Computed values

HgZn3S3Te (Cm) by r²SCAN => formation energy -0.63 eV per atom
Co6WTa (P-6m2) by GGA-PBE (remark: doubtful: it includes the strain energy of another functional's geometry) => formation energy -0.14 eV per atom
HfSnS4 (Cm) by DFT-LDA (remark: doubtful: it includes the strain energy of another functional's geometry) => formation energy -0.89 eV per atom
NaAlTe2 (I4/mcm) by GGA-PBE (remark: doubtful: it includes the strain energy of another functional's geometry) => formation energy -0.68 eV per atom
Pd2TaScGe2 (R3m) by GGA-PBEsol (remark: doubtful: it includes the strain energy of another functional's geometry) => formation energy -0.61 eV per atom
ZnSnSeTe (Pm) by PET-OMat-S (machine-learned potential) => formation energy -0.35 eV per atom
Ni3Pd4Co3 (Cm) by PET-OMat-S (machine-learned potential) => formation energy 0.05 eV per atom
TaWS2Se2, two-dimensional (2D) nanosheet by PET-MAD-S 1.6 (machine-learned potential) => formation energy -0.92 eV per atom
VZrS3Se (P3m1) by PBE+D3(BJ) => formation energy -1.19 eV per atom
Ge2ZrSiO6 (Amm2) by GGA-PBE => formation energy -2.15 eV per atom
luzonite-type Ga0.75In0.25As by GGA-PBEsol => formation energy -0.27 eV per atom
AlAuS2 (P63/mmc) by PBEsol+D3 => formation energy -0.82 eV per atom
Ta3Nb2C5 (R-3m) by LAK (remark: doubtful: it includes the strain energy of another functional's geometry) => formation energy -0.64 eV per atom
La4P2Se3 (P-6m2) by MACE-MPA-0 (machine-learned potential) => formation energy -1.44 eV per atom
SnTiBa2O6 (Pmm2) by r²SCAN (remark: doubtful: it includes the strain energy of another functional's geometry) => formation energy -2.95 eV per atom
Sc3GaGe (Pm-3m) by GGA-PBE => formation energy -0.18 eV per atom